Computed values

Q: What does DFT-HSE06 give for substitutional Cr on the In site in cubic InP (space group F-43m) (most stable geometry for each charge state)?
A: The V_rel (q = 0) is -11.1 Å3, the minimum dE_f/dε over defect orientations for biaxial tensile strain in the (001) plane, charge state 0 is 11 meV/%, the max. slope of formation energy vs. (001) biaxial tensile strain across orientational variants of the defect, charge 0 is 61 meV/%, the lowest slope of formation energy vs. tensile strain among defect orientations, uniaxial stress along [110], charge 0 is -23 meV/% and the strain derivative of the defect formation energy for uniaxial stress along [110] (tensile strain positive), charge state 0, maximum over defect orientations is 34 meV/%.

Task: estimate the DD-r²SCAN result for the complex formed by substitutional B on the Al site and substitutional Sc on the Al site in 2H-AlN (most stable geometry for each charge state) (remark: not checked against measurements).
Answer: relaxation volume for q = -1, EF at the VBM -1.2 Å3, relaxation volume in charge state -1 with the Fermi level at the conduction band minimum -8.2 Å3, dE_f/dε_∥ ((001) biaxial strain, tension positive, charge state -1, EF = E_VBM) -164 meV/%, strain derivative of the defect formation energy for uniaxial stress along [100] (tensile strain positive), charge state -1, EF at the VBM, minimum over defect orientations -88 meV/% and maximum strain derivative of the defect formation energy over orientations, uniaxial tension along [100], charge state -1, Fermi level at the VBM -39 meV/%

Q: What does DFT-r2SCAN give for N trapped at a vacancy of Ta in Ta2C (space group P-3m1) (N next to 5 Ta and 1 C, host C displaced off the lattice sites) (remark: rough, from a coarse k-mesh)?
A: The V_rel is -0.6 Å3.

Task: estimate the DFT-r2SCAN result for the complex formed by a substitutional Au atom and a substitutional B atom in Si-I (most stable geometry for each charge state).
Answer: relaxation volume for q = +1, EF at the VBM -14.7 Å3, relaxation volume in charge state +1 with the Fermi level at the conduction band minimum -17.5 Å3, dE_f/dε_∥ ((001) biaxial strain, tension positive, charge state +1, EF = E_VBM) 112 meV/%, strain derivative of the defect formation energy for uniaxial stress along [110] (tensile strain positive), charge state +1, EF at the VBM, minimum over defect orientations 19 meV/% and maximum strain derivative of the defect formation energy over orientations, uniaxial tension along [110], charge state +1, Fermi level at the VBM 86 meV/%

Q: What does DD-r²SCAN give for the complex formed by substitutional N on the C site and a vacant Si site in 3C-SiC (space group F-43m) (most stable geometry for each charge state) (remark: the spin is unsure; not checked against measurements)?
A: The relaxation volume for q = +1, EF at the VBM is 0.6 Å3, the relaxation volume in charge state +1 with the Fermi level at the conduction band minimum is 0.3 Å3, the lowest (most negative or least positive) strain derivative of the formation energy among defect orientations, (001) biaxial tension, charge state +1, Fermi level at the valence band maximum is -16 meV/%, the maximum dE_f/dε over defect orientations for biaxial tensile strain in the (001) plane, q = +1, EF at the VBM is -4 meV/%, the strain derivative of the defect formation energy for uniaxial stress along [110] (tensile strain positive), charge state +1, EF at the VBM, minimum over defect orientations is -46 meV/% and the maximum strain derivative of the defect formation energy over orientations, uniaxial tension along [110], charge state +1, Fermi level at the VBM is 29 meV/%.

Task: estimate the DD-r²SCAN result for the complex formed by substitutional Ca on the Ga site and substitutional Mn on the Ga site in hexagonal GaN (most stable geometry for each charge state) (remark: not checked against measurements).
Answer: relaxation volume for q = +1, EF at the VBM 9.3 Å3, relaxation volume in charge state +1 with the Fermi level at the conduction band minimum 15.4 Å3, dE_f/dε_∥ ((001) biaxial strain, tension positive, charge state +1, EF = E_VBM) -244 meV/%, strain derivative of the defect formation energy for uniaxial stress along [100] (tensile strain positive), charge state +1, EF at the VBM, minimum over defect orientations -88 meV/% and maximum strain derivative of the defect formation energy over orientations, uniaxial tension along [100], charge state +1, Fermi level at the VBM -70 meV/%

Q: What does DFT-HSE06 give for the complex formed by substitutional Hf on the Al site and substitutional Mg on the Al site in sapphire (Al2O3) (most stable geometry for each charge state) (remark: not checked against measurements)?
A: The V_rel (q = 0) is 14.2 Å3, the dE_f/dε for biaxial strain in the (001) plane, tension positive, q = 0 is -379 meV/%, the lowest slope of formation energy vs. tensile strain among defect orientations, uniaxial stress along [100], charge 0 is -142 meV/% and the strain derivative of the defect formation energy for uniaxial stress along [100] (tensile strain positive), charge state 0, maximum over defect orientations is -125 meV/%.

Task: estimate the DD-r²SCAN result for the complex formed by substitutional Ta on the Hf site and a vacant O site in ordered Hf0.5Zr0.5O2 (space group Pc) (ordered alloy, ground-state structure in each charge state) (remark: not checked against measurements).
Answer: V_rel (q = 0) -3.5 Å3

Q: What does DFT-HSE06 give for the complex formed by substitutional Ge on the Y site and substitutional Hf on the Y site in cubic Y2O3 (most stable geometry for each charge state) (remark: not checked against measurements)?
A: The relaxation volume for q = -1, EF at the VBM is 0.9 Å3 and the relaxation volume in charge state -1 with the Fermi level at the conduction band minimum is -3.7 Å3.

Task: estimate the DFT-HSE06 result for S on O's site next to interstitial H in monoclinic HfO2 (space group P21/c) (in its lowest form at each charge) (remark: not checked against measurements).
Answer: relaxation volume for q = +1, EF at the VBM 5.1 Å3, relaxation volume in charge state +1 with the Fermi level at the conduction band minimum 5.2 Å3, dE_f/dε_∥ ((001) biaxial strain, tension positive, charge state +1, EF = E_VBM) -291 meV/% and dE_f/dε (uniaxial stress ∥ [100], tensile ε > 0, q = +1, EF = E_VBM) 1 meV/%

Task: estimate the DD-r²SCAN result for Ge on B's site in cubic BAs (space group F-43m) (in its lowest form at each charge) (remark: not checked against measurements).
Answer: relaxation volume for q = +1, EF at the VBM 16.2 Å3, relaxation volume in charge state +1 with the Fermi level at the conduction band minimum 15.1 Å3, dE_f/dε_∥ ((001) biaxial strain, tension positive, charge state +1, EF = E_VBM) -225 meV/% and dE_f/dε (uniaxial stress ∥ [110], tensile ε > 0, q = +1, EF = E_VBM) -111 meV/%

Q: What does DFT-HSE06 give for the complex formed by substitutional O on the N site and substitutional Si on the B site in B1 N1 (space group F-43m) (most stable geometry for each charge state) (remark: the pair may not be bound; not checked against measurements)?
A: The relaxation volume for q = +2, EF at the VBM is 7.7 Å3, the relaxation volume in charge state +2 with the Fermi level at the conduction band minimum is 8.8 Å3, the dE_f/dε_∥ ((001) biaxial strain, tension positive, charge state +2, EF = E_VBM) is -303 meV/%, the strain derivative of the defect formation energy for uniaxial stress along [110] (tensile strain positive), charge state +2, EF at the VBM, minimum over defect orientations is -167 meV/% and the maximum strain derivative of the defect formation energy over orientations, uniaxial tension along [110], charge state +2, Fermi level at the VBM is -139 meV/%.

Q: What does DFT-r2SCAN give for the complex formed by substitutional C on the N site and antisite Si on the N sublattice in β-Si3N4 (most stable geometry for each charge state) (remark: not checked against measurements)?
A: The V_rel (q = 0) is 18.5 Å3, the dE_f/dε for biaxial strain in the (001) plane, tension positive, q = 0 is -743 meV/% and the strain coefficient of the formation energy for uniaxial stress along [100], tension positive, charge state q = 0 is -215 meV/%.

Q: What does DFT-HSE06 give for interstitial Be in rhombohedral LaAlO3 (lowest-energy structure on the migration pathway) (remark: rough, as the host's stress is far from linear; a rival form or path lies close; not checked against measurements)?
A: The relaxation volume for q = +2, EF at the VBM is 11.3 Å3 and the relaxation volume in charge state +2 with the Fermi level at the conduction band minimum is 8.4 Å3.

Task: estimate the DD-r²SCAN result for the complex formed by substitutional As on the Ge site and substitutional N on the O site in rutile GeO2 (most stable geometry for each charge state) (remark: not checked against measurements).
Answer: V_rel (q = 0) 0.6 Å3, dE_f/dε for biaxial strain in the (001) plane, tension positive, q = 0 -21 meV/% and strain coefficient of the formation energy for uniaxial stress along [100], tension positive, charge state q = 0 -6 meV/%

Task: estimate the DFT-HSE06 result for a substitutional Zr atom in cubic diamond (C) (most stable geometry for each charge state).
Answer: V_rel (q = 0) 15.7 Å3, dE_f/dε for biaxial strain in the (001) plane, tension positive, q = 0 -813 meV/%, lowest slope of formation energy vs. tensile strain among defect orientations, uniaxial stress along [110], charge 0 -522 meV/% and strain derivative of the defect formation energy for uniaxial stress along [110] (tensile strain positive), charge state 0, maximum over defect orientations -283 meV/%